Calculated properties

Task: estimate the PET-OMAD-S (machine-learned potential) result for LiNa3O2 [Pn-3m] (remark: doubtful: the cell and its end members may not have kept one structure).
Answer: mixing energy relative to Li2O and Na2O in the Fm-3m structure 95.53 meV/atom